We ran AM05 on CoNi2Sn3 in P-3m1 and found that its volume is 15.2 Å³ per atom.

We ran MS-B86bl on TiPtSn in P63/mmc, no. 194 and found that its formation energy is -0.71 eV per atom.

When MgMn3SSe3 in P3m1, no. 156 (cell parameters taken from MgZn3SSe3) is calculated with HSE06, the largest spin moment on one atom is 4.511 μB.

We ran r2SCAN+D3(BJ) on C3H5NTe2 in P-1 and found that its formation energy is 0.09 eV per atom.

We ran HSE06+D3 on C2H6Hg2O6S2 in C2/c (at 6 GPa) and found that its calculated smallest direct gap is 4.228 eV.

We ran HSE06 on TlSbF4 in C2, no. 5 (remark: doubtful) and found that its hole mass (harmonic mean over directions) is 1.659 m_e.

When Ba2IrAuIn4 in Amm2, no. 38 is calculated with N12, the density of states within about 0.2 eV of the Fermi level is 0.544 states/eV per atom.

We ran r2SCAN on Ag2Sb2MnSe6 in C2, no. 5 (ordered C2 structure with 67% unlike-atom pairs) and found that its volume is 23.8 Å³ per atom.

We ran r2SCAN on tetragonal Mo2B in I4/mcm (-1.5% biaxial strain in the (100) plane) and found that its energy relative to the unstrained cell is 9.442 meV/atom and its mean in-plane stress, positive in tension is -8.423 GPa.

When C2Br3N in Cmc21, no. 36 (at a pressure of 3 GPa) is calculated with r2SCAN+D3(BJ), the electron effective mass is 0.96 electron masses.

When CrFe2ZnN in P4/mmm, no. 123 is calculated with LDA, the magnetic moment is 0.49 μB per atom.

When BaSrIn2 in R3m, no. 160 is calculated with r2SCAN, the density is 4.802 g/cm³, the mean distance to the nearest neighbour is 3.235 Å, the lattice constant a is 5.140 Å, the lattice constant c is 20.61 Å and the mean distance from the In site to its 3 nearest neighbours is 3.114 Å.

We ran HSE06 on CsRbNaYCl6 in F-43m, no. 216 (biaxially strained by -2.4% in the (001) plane, cell otherwise fixed) and found that its calculated band gap is 6.51 eV.

We ran r2SCAN on Ru2Al2Co in R3m, no. 160 and found that its magnetic moment is 0.34 μB per atom.

When Gd2AgZn in P4/mmm (-1% biaxial strain in the (001) plane) is calculated with PBEsol+U, the magnetic moment is 3.73 μB per atom.

We ran PBEsol on HfRhPb in Pnma, no. 62 and found that its formation energy is -0.31 eV per atom.

When MnPdNi4 in F-43m, no. 216 (parallel magnetic moments) is calculated with PBEsol, the lattice constant a is 6.548 Å, the density is 9.371 g/cm³ and the mean distance to the nearest neighbour is 2.447 Å.

When RbCuF6 in R-3, no. 148 (cell parameters taken from RbAuF6) is calculated with r2SCAN0, the calculated smallest direct gap is 3.730 eV.

When Ga4Se3S in P3m1 is calculated with LDA (remark: doubtful: it includes the strain energy of another functional's geometry), the formation energy is -0.58 eV per atom.

When FeCoPtNi in Pmmm, no. 47 is calculated with PET-OMat-S (machine-learned potential), the shear modulus (Hill average) is 96.27 GPa, the Young's modulus (Hill average) is 244.8 GPa, the Poisson's ratio (Hill average) is 0.271, the longitudinal speed of sound in a polycrystal is 4.985 km/s, the transverse speed of sound in a polycrystal is 2.792 km/s and the elastic Debye temperature is 399.9 K.

We ran r2SCAN on Ca2In in Cmcm, no. 63 (remark: doubtful: the cell's symmetry or starting geometry may have kept it from a lower structure) and found that its longest distance from In to its first shell of neighbours is 3.856 Å.

We ran PBEsol+U+SOC on zircon-type GdVO4 ([001] axis strained uniaxially by -2.4%) and found that its largest spin moment on one atom is 6.807 μB and its largest orbital moment on one atom, in size is 0.007 μB.

When MgHg3S2Se2 in R3m, no. 160 is calculated with r2SCAN, the shear modulus (Hill average) is 15.10 GPa, the Young's modulus (Hill average) is 41.42 GPa, the elastic constant C11 is 78.33 GPa, the elastic constant C12 is 42.68 GPa, the elastic constant C13 is 38.69 GPa and the elastic constant C33 is 86.00 GPa.

When BaSc2Al2O7 in P63/m, no. 176 (at a pressure of 4.5 GPa) is calculated with PBEsol (remark: doubtful), the electron effective mass is 1.84 electron masses.

When Hf3Zr3GaBi2 in P-62m, no. 189 is calculated with MACE-MPA-0 (machine-learned potential), the formation energy is -0.36 eV per atom.

We ran HISS+SOC on AuBi in P63/mmc and found that its density of states within about 0.2 eV of the Fermi level is 0.322 states/eV per atom.

When Tl2SnSeTe in P21/m is calculated with MS2, the hole mass (harmonic mean over directions) is 0.148 m_e and the median energy of the optical transitions is 2.225 eV.

When CsPdO6Br in P312, no. 149 is calculated with vdW-DF-cx, the volume is 16.4 Å³ per atom.

We ran r2SCAN on Ni7Ag in Fmm2, no. 42 and found that its calculated band gap is 0.00 eV.

When CuFeBi in P4/nmm is calculated with LDA, the magnetic moment is 0.76 μB per atom.

We ran BEEF-vdW on W2Mn4GeSi in P4/mmm, no. 123 and found that its density of states within about 0.2 eV of the Fermi level is 0.441 states/eV per atom.

We ran r2SCAN on Zr2MoSi2 in P4/mbm, no. 127 ([110]–[001] shear strain: +3.6%) and found that its mean distance to the nearest neighbour is 2.555 Å, its shortest distance from Si to its first shell of neighbours is 2.417 Å and its longest distance from Si to its first shell of neighbours is 2.837 Å.